First-principles data

## rubidium manganese oxide (RbMn3O6) (space group C2/m)
r²SCAN+U results
net moment: 0.00 μB/atom